1. (111)-oriented CuAl3 surface (space group No. 221), 6.7 Å thick film: WC (remark: doubtful: it includes the strain energy of another functional's geometry) surface energy 0.87 J/m2